DFT results

BeCdGe2As4 in I-4, +2% uniaxial strain along [001] by rMGGAC -> theoretical band gap 1.2 eV